DFT results

Q: What does r2SCAN+rVV10 give for a film of ZnWO<sub>4</sub>(010) (P2/c) on SrCN<sub>2</sub>(11-20) (R-3m)?
A: The work of separation is 0.960 J/m², the shortest distance across is 1.92 Å and the interface dipole is 1.20 eV.

Task: estimate the r2SCAN+rVV10 result for a film of Cu<sub>3</sub>Au(110) (Pm-3m) on Nb<sub>3</sub>Pt(100) (Pm-3n), coincidence cell 3.
Answer: work of separation 3.93 J/m², shortest distance across 2.54 Å and contact potential 0.855 eV

Q: What does r2SCAN+rVV10 give for I4/mmm In(001) on Fm-3m Co2MnSi(110), fit 2?
A: The work of separation is 1.97 J/m², the shortest distance across is 2.56 Å and the contact potential is -0.720 eV.

Q: What does r2SCAN+rVV10 with HSE06 band edges give for Sb<sub>2</sub>Se<sub>3</sub>(100) (Pnma) covered by InAs(100) (F-43m)?
A: The valence offset (film less substrate) is 1.13 eV and the conduction offset (film less substrate) is 0.0822 eV.

Task: estimate the r2SCAN+rVV10 result for a film of RuB<sub>2</sub>(110) (Pmmn) on CaZn<sub>2</sub>As<sub>2</sub>(10-11) (P-3m1).
Answer: shortest distance across 2.26 Å and interface dipole 2.18 eV

Q: What does r2SCAN+rVV10 give for I4/mcm Ta2Ni(110) on Pnma SrCaSn(001) (remark: this method failed a lab check: work of separation)?
A: The work of separation is 2.33 J/m².

Task: estimate the r2SCAN+rVV10 result for a film of ScAl<sub>3</sub>(100) (Pm-3m) on TiC(100) (Fm-3m).
Answer: work of separation 2.46 J/m², shortest distance across 2.00 Å and contact potential -0.0993 eV

Task: estimate the HSE06 with spin–orbit coupling result for the CdS<sub>1−x</sub>Se<sub>x</sub> (x = 0.375)/Al<sub>x</sub>Ga<sub>1−x</sub>Sb (x = 0.125) interface on a (110) InAs substrate (remark: this method failed a lab check: barrier for electrons).
Answer: electron barrier from the first layer into the second 0.868 eV